{"formula": "rhombohedral Y8C3NSe4", "sg": "R-3m", "xc": "DFT (r2SCAN)", "reflectance dip wavelength [nm]": 400, "R at the reflectance dip [%]": 23}
{"formula": "monoclinic Sc6O5", "sg": "C2/m", "xc": "DFT (r2SCAN)", "remark": "metallic, and in good metals electrons carry most of the heat", "Wiedemann–Franz electronic thermal conductivity at room temperature [W/(m·K)]": 8.6, "Pugh ratio (K/G)": 1.97, "speed of sound (longitudinal) [km s⁻¹]": 7.98, "S-wave velocity VS [km s⁻¹]": 4.39, "average speed of sound [km s⁻¹]": 4.90, "Debye characteristic temperature [K]": 635, "lower limit of lattice thermal conductivity [W/(m·K)]": 1.8}